First-principles data

r2SCAN+rVV10 predicts that an isolated HfO₂(101) slab of 6 cation layers cleaved from the bulk polar orthorhombic Pmn21 phase (indexed on a 3.4 × 5.1 × 3.8 Å cell, with 1 × (OH⁻ added on the positive face and H⁺ added on the negative face) per 26 Å² cell, faces named by its polarization as cut) (remark: not checked against measurements; the film left that phase as it relaxed, and what it became depends on the search; rough, as the bare film leaves this phase) has a H₂O adsorption energy per pair of charges placed on the faces, relative to the clean slab (negative if exothermic) of -0.259 eV. r2SCAN on r2SCAN+rVV10 geometries predicts that a substrate-free ZrO₂ film with a thickness of 8 cation layers, cut parallel to the (011) plane of the polar Pca21 crystal (polar axis ∥ c, double-sided HF adsorption at 1 per 38 Å² per face) (remark: not checked against measurements; includes the effect of the field from its faces' net charge; it may have no barrier to the lower form; rough, as the bare film leaves this phase; only metastable) has an integral adsorption energy per HF, starting from the uncovered film (negative for exothermic uptake) of -1.545 eV.